Calculated properties

When NaYBi2O6 in R3, no. 146 is calculated with AK13 (remark: doubtful), the me* is 0.72 mₑ. When Sr3NF3 in Pm-3m, no. 221 is calculated with r2SCAN meta-GGA, the me* is 0.43 mₑ. We ran PBEsol+D3(BJ) on K2CuGaF6 in C2/m and found that its me* is 0.78 mₑ. When Sc2InY3N6 in P-3m1, no. 164 is calculated with GAM, the me* is 0.33 mₑ. We ran SCAN on CdPb3Te4 in Pmm2, no. 25 (remark: doubtful: the gap is so narrow that the bands may be inverted) and found that its me* is 0.22 mₑ. We ran SCAN+rVV10 on LaYO2BrI in Imm2, no. 44 and found that its me* is 0.69 mₑ. We ran HSE06 hybrid DFT on AlVO4 (aluminum orthovanadate) in P2/c, no. 13 and found that its me* is 1.83 mₑ. We ran SCAN+rVV10 on Al4PAs2Sb in P-42m, no. 111 and found that its me* is 0.22 mₑ. When Zn2SeTe in P3m1, no. 156 is calculated with DFT (PBEsol), the me* is 0.09 mₑ. We ran DFT-LDA on Mg2PbGeN4 in Pmn2_1, no. 31 and found that its me* is 0.14 mₑ. We ran BEEF-vdW on Cs2SrCaBr6 in Fm-3m and found that its me* is 0.37 mₑ. We ran r2SCAN meta-GGA on RbLiCdSe2 in I-4m2, no. 119 and found that its me* is 0.21 mₑ.